Simulation summary

AlPt2 in Pnma, r2SCAN structure, axes b < a < c by HSE06 + Boltzmann transport with a constant relaxation time (remark: the same calculation in r2SCAN missed its lab check on Hall coefficients for a constant mean free path; a component's sign depends on the scattering that is assumed) -> ordinary R_H (B ∥ a, B → 0, 295 K) 3.12 ×10⁻¹⁰ m³/C, ordinary low-field Hall coefficient R_H for B ∥ b at 295 K (negative for electrons) 1.00 ×10⁻¹⁰ m³/C, R_H (ordinary, B → 0, B ∥ c, T = 295 K, negative if electron-like) 3.25 ×10⁻¹⁰ m³/C, direction-averaged ordinary low-field Hall coefficient R_H at 295 K (negative for electrons) 2.46 ×10⁻¹⁰ m³/C
BaPb in Cmcm, r2SCAN structure, axes c < a < b by PBEsol + Boltzmann transport with a constant relaxation time (remark: the same calculation in r2SCAN missed its lab check on Hall coefficients for a constant mean free path; a component's sign depends on the scattering that is assumed; so anisotropic that a polycrystal's value can lie far from the mean) -> ordinary R_H (B ∥ a, B → 0, 295 K) -21.2 ×10⁻¹⁰ m³/C, ordinary low-field Hall coefficient R_H for B ∥ b at 295 K (negative for electrons) -1.43 ×10⁻¹⁰ m³/C, R_H (ordinary, B → 0, B ∥ c, T = 295 K, negative if electron-like) -20.4 ×10⁻¹⁰ m³/C, direction-averaged ordinary low-field Hall coefficient R_H at 295 K (negative for electrons) -14.4 ×10⁻¹⁰ m³/C
Al12W in Im-3, r2SCAN structure by r2SCAN + Boltzmann transport with a constant relaxation time (remark: this method missed its lab check on Hall coefficients for a constant mean free path) -> low-field Hall coefficient R_0 at T = 295 K -4.79 ×10⁻¹⁰ m³/C
Hf5Sn4 in P63/mcm, r2SCAN structure by r2SCAN+SOC + Boltzmann transport with a constant mean free path (remark: the same calculation in r2SCAN missed its lab check; so anisotropic that a polycrystal's value can lie far from the mean) -> ordinary R_H (B ∥ a, B → 0, 295 K) 2.06 ×10⁻¹⁰ m³/C, R_H (ordinary, B → 0, B ∥ c, T = 295 K, negative if electron-like) 4.51 ×10⁻¹⁰ m³/C, direction-averaged ordinary low-field Hall coefficient R_H at 295 K (negative for electrons) 2.88 ×10⁻¹⁰ m³/C